r²SCAN+rVV10 run on SiH3(NiPr2) adsorbed on bare Pt(111), coverage 0.94 per nm², intact (remark: at best metastable, as a reacted form is lower in r2SCAN+rVV10) finished: shortest non-bonded adsorbate H to surface Pt distance = 2.42 Å, largest Δd(C-H) on adsorption = 0.013 Å